tetragonal Mo<sub>2</sub>Ta<sub>3</sub> in I4/mmm was studied in r2SCAN, where its electrical resistivity at 300 K equals 10.0 μΩ-cm.
Within PBEsol, hexagonal Hf<sub>4</sub>N<sub>2</sub>SnZn in P-6m2 is found to have an electrical resistivity at 300 K of 28.6 μΩ-cm.
Hf2ZnNi3Al2 in P-4m2 was studied in r2SCAN, where its electrical resistivity at 300 K equals 45.9 μΩ-cm.
Hf4InC2Se in P-6m2 was studied in r2SCAN, where its electrical resistivity at 300 K equals 15.2 μΩ-cm.
Within PBEsol, WMo3N4 in Cmm2 is found to have an electrical resistivity at 300 K of 26.9 μΩ-cm.
orthorhombic SeZr in Cmcm was studied in PBEsol, where its electrical resistivity at 300 K equals 27.6 μΩ-cm.
rhombohedral Cu<sub>2</sub>GeSr in R-3m (in the SrCu<sub>2</sub>Sn lattice) was studied in r2SCAN, where its electrical resistivity at 300 K equals 36.9 μΩ-cm.
Within r2SCAN, rock-salt lanthanum monoxide in Fm-3m ((001) in-plane biaxial strain of -1.5%) (remark: doubtful) is found to have an electrical resistivity at 300 K of 29.8 μΩ-cm. As measured, unstrained LaO (NaCl type, Fm-3m) has a resistivity of 270 μΩ cm (300 K).